DFT results

tetragonal Br4Cs2I2Ti (I4/mmm, #139) was studied in r2SCAN+rVV10, where its average net Bader charge per Cs atom equals 0.85 e, its average net Bader charge per Ti atom equals 1.89 e, its average net Bader charge per I atom equals -0.55 e and its average net Bader charge per Br atom equals -0.62 e.
tetragonal Ni2SnTi2 (P4/mbm, #127) was studied in DFT-r2SCAN, where its average net Bader charge per Ti atom equals 1.37 e, its average net Bader charge per Ni atom equals -1.16 e and its average net Bader charge per Sn atom equals -0.43 e.
monoclinic SiSnY2 (P21/m, #11) was studied in DFT-r2SCAN, where its average net Bader charge per Y atom equals 1.53 e, its average net Bader charge per Sn atom equals -1.39 e and its average net Bader charge per Si atom equals -1.67 e.
Within DFT-r2SCAN, monoclinic AgAlCu (P21/m, #11) is found to have an average net Bader charge per Cu atom of -0.43 e, an average net Bader charge per Ag atom of -0.74 e and an average net Bader charge per Al atom of 1.17 e.
orthorhombic Al6La3Pt5 (Pmmn, #59) was studied in DFT-r2SCAN, where its average net Bader charge per La atom equals 1.51 e, its average net Bader charge per Pt atom equals -2.81 e and its average net Bader charge per Al atom equals 1.59 e.
hexagonal BaGa2Ge2Sr (P63/mmc, #194) was studied in DFT-r2SCAN, where its average net Bader charge per Ba atom equals 1.16 e, its average net Bader charge per Sr atom equals 1.38 e, its average net Bader charge per Ga atom equals -0.27 e and its average net Bader charge per Ge atom equals -1.00 e.
AgZnFeF6 (P-31c) was studied in r2SCAN+U, where its average net Bader charge per Ag atom equals 0.85 e, its average net Bader charge per Zn atom equals 1.52 e, its average net Bader charge per Fe atom equals 2.12 e and its average net Bader charge per F atom equals -0.75 e.
monoclinic IRhTe (C2/m, #12) was studied in r2SCAN+rVV10, where its average net Bader charge per Rh atom equals -0.02 e, its average net Bader charge per Te atom equals 0.23 e and its average net Bader charge per I atom equals -0.21 e.
Within DFT-r2SCAN, Hf2NiGeSi (C2/m) is found to have an average net Bader charge per Hf atom of 1.48 e, an average net Bader charge per Ni atom of -0.88 e, an average net Bader charge per Ge atom of -1.44 e and an average net Bader charge per Si atom of -0.64 e.
Within DFT-r2SCAN, rhombohedral Ba2GaNbO6 (R-3m, #166) is found to have an average net Bader charge per Ba atom of 1.61 e, an average net Bader charge per Ga atom of 1.95 e, an average net Bader charge per Nb atom of 2.82 e and an average net Bader charge per O atom of -1.33 e.
Zn2Ga6Al3 (R-3m) was studied in DFT-r2SCAN, where its average net Bader charge per Zn atom equals 0.09 e, its average net Bader charge per Ga atom equals -0.39 e and its average net Bader charge per Al atom equals 0.71 e.
orthorhombic Cu2HgS4Sn (Pmn21, #31) was studied in DFT-r2SCAN, where its average net Bader charge per Cu atom equals 0.55 e, its average net Bader charge per Hg atom equals 0.57 e, its average net Bader charge per Sn atom equals 1.51 e and its average net Bader charge per S atom equals -0.80 e.
Within DFT-r2SCAN, Ba2PdGaAl6 (R-3m) is found to have an average net Bader charge per Ba atom of 1.18 e, an average net Bader charge per Pd atom of -3.65 e, an average net Bader charge per Ga atom of -1.12 e and an average net Bader charge per Al atom of 0.40 e.
Within DFT-r2SCAN, tetragonal Mn4RuTi5 (P4/mmm, #123) is found to have an average net Bader charge per Ti atom of 1.16 e, an average net Bader charge per Mn atom of -1.07 e and an average net Bader charge per Ru atom of -1.55 e.
trigonal AgBr8Fe2Rb (P-3, #147) was studied in r2SCAN+U+rVV10, where its average net Bader charge per Rb atom equals 0.89 e, its average net Bader charge per Ag atom equals 0.57 e, its average net Bader charge per Fe atom equals 1.40 e and its average net Bader charge per Br atom equals -0.53 e.
cubic CaCs2F6Mn (Fm-3m, #225) was studied in r2SCAN+U, where its average net Bader charge per Cs atom equals 0.91 e, its average net Bader charge per Ca atom equals 1.67 e, its average net Bader charge per Mn atom equals 1.65 e and its average net Bader charge per F atom equals -0.85 e.
ScNi5P2 (Immm) was studied in DFT-r2SCAN, where its average net Bader charge per Sc atom equals 1.67 e, its average net Bader charge per Ni atom equals -0.07 e and its average net Bader charge per P atom equals -0.67 e.
γ-brass Al4Cu9 was studied in DFT-r2SCAN, where its average net Bader charge per Cu atom equals -0.71 e and its average net Bader charge per Al atom equals 1.59 e.
monoclinic Cl6Rb2TlY (P21/c, #14) was studied in r2SCAN+rVV10, where its average net Bader charge per Rb atom equals 0.87 e, its average net Bader charge per Tl atom equals 0.75 e, its average net Bader charge per Y atom equals 2.18 e and its average net Bader charge per Cl atom equals -0.78 e.
Within r2SCAN+rVV10, orthorhombic AgBa2InTe5 (Cmc21, #36) is found to have an average net Bader charge per Ag atom of 0.08 e, an average net Bader charge per Ba atom of 1.41 e, an average net Bader charge per In atom of 0.82 e and an average net Bader charge per Te atom of -0.75 e.
orthorhombic BiGeLa (Cmcm, #63) was studied in r2SCAN+rVV10, where its average net Bader charge per La atom equals 1.46 e, its average net Bader charge per Ge atom equals -0.97 e and its average net Bader charge per Bi atom equals -0.50 e.
Within DFT-r2SCAN, orthorhombic Mg2Pd3Sn (Cmmm, #65) is found to have an average net Bader charge per Mg atom of 1.60 e, an average net Bader charge per Pd atom of -1.20 e and an average net Bader charge per Sn atom of 0.41 e.
tetragonal Co3Ga4Ni (P4/mmm, #123) was studied in DFT-r2SCAN, where its average net Bader charge per Co atom equals -0.32 e, its average net Bader charge per Ni atom equals -0.35 e and its average net Bader charge per Ga atom equals 0.33 e.
Within DFT-r2SCAN, Cs3TbF6 (Fm-3m) is found to have an average net Bader charge per Cs atom of 0.92 e, an average net Bader charge per Tb atom of 2.33 e and an average net Bader charge per F atom of -0.85 e.